First-principles data

tetragonal Al2 Co3 Mn1 (P4/mmm) by r²SCAN => cv at 298 K 0.457 J/(g K)
orthorhombic manganese selenate (MnSeO₄) (Pnma) by r2SCAN+U => O rms displacement from equilibrium along a, ⟨u_a²⟩^(1/2), at 298 K 0.112 Å, u_rms(O) along b at 298 K 0.108 Å, u_rms,∥c(O, 298 K) 0.115 Å
PbRe2O8 (P31m) by r²SCAN => longitudinal e_max 0.99 C/m2, effective d33 along the optimum direction 41.0 pC/N, largest piezoelectric shear constant d 41.6 pC/N, hydrostatic piezoelectric strain coefficient (magnitude) 38.8 pC/N, maximum longitudinal piezoelectric voltage coefficient g33* 391 mV m/N, largest squared electromechanical coupling coefficient for thickness vibration 37.6 %
monoclinic Ag2 F6 Ru1 (C2/m) by r²SCAN => convex hull distance ΔE_hull 0.0 meV per atom, atomization energy per atom 3.59 eV per atom, crystallographic density Dx 5.40 g/cm³